Simulation summary

Mg3Co3Si8 (F-43m) was studied in r²SCAN, where its states at the Fermi level per eV per atom of its element (Co 3d) equals 0.55 and its states at the Fermi level per eV per atom of its element (Si 3p) equals 0.33.

KTl3Mn2Cl9 (P-3m1) was studied in r2SCAN+U+rVV10, where its states at the Fermi level per eV per atom of its element (Tl 6s) equals 0.00, its states at the Fermi level per eV per atom of its element (Tl 6p) equals 0.00, its states at the Fermi level per eV per atom of its element (Mn 3d) equals 0.38 and its states at the Fermi level per eV per atom of its element (Cl 3p) equals 0.16.

TiNbSn2Sb2 (P4mm) was studied in r²SCAN, where its states at the Fermi level per eV per atom of its element (Ti 3d) equals 0.80, its states at the Fermi level per eV per atom of its element (Nb 4d) equals 0.63, its states at the Fermi level per eV per atom of its element (Sn 5s) equals 0.012, its states at the Fermi level per eV per atom of its element (Sn 5p) equals 0.12, its states at the Fermi level per eV per atom of its element (Sb 5s) equals 0.008 and its states at the Fermi level per eV per atom of its element (Sb 5p) equals 0.13.

CaNi5 (Imma) was studied in r²SCAN, where its states at the Fermi level per eV per atom of its element (Ca 3d) equals 0.16 and its states at the Fermi level per eV per atom of its element (Ni 3d) equals 0.88.